First-principles data

The reaction SiMe3(NMe2) → SiMe3* + NMe2* (SiMe3(NMe2) = (dimethylamino)trimethylsilane) on Ru(0001)-(2×2)-O (0.25 ML, hcp sites) (A = 1.01 nm² per cell) was studied in r2SCAN+rVV10, where its d_TS(Si–N) of the bond cleaved in the reaction equals 2.28 Å and its lower limit on the imaginary-mode wavenumber at the TS equals 74 1/cm.
The reaction SiMe3(NEt2) → SiMe3* + NEt2* (SiMe3(NEt2) = (diethylamino)trimethylsilane) on bare Cu(111) (0.88 nm² cell) was studied in r2SCAN+rVV10 (remark: crowded by its periodic images), where its d_TS(Si–N) of the bond cleaved in the reaction equals 2.35 Å and its lower limit on the imaginary-mode wavenumber at the TS equals 138 1/cm.